Calculated properties

Q: What does r2SCAN+U shifted to the HSE06 gap give for RaNiOsO$_6$ in P312, no. 149?
A: The refractive index at long wavelengths is 2.55, the electronic permittivity is 6.52, the refractive index at 589 nm is 2.71, the birefringence at long wavelengths is 0.292, the birefringence at 589 nm is 0.222 and the onset of direct absorption at 1 per μm is 1.40 eV.

Task: estimate the r2SCAN+rVV10 shifted to the HSE06 gap result for Cs$_2$PbTeSe in P2$_1$/m, no. 11.
Answer: refractive index at long wavelengths 2.36, electronic permittivity 5.58, refractive index at 589 nm 2.78, birefringence at long wavelengths 0.271, birefringence at 589 nm 0.730 and onset of direct absorption at 1 per μm 1.88 eV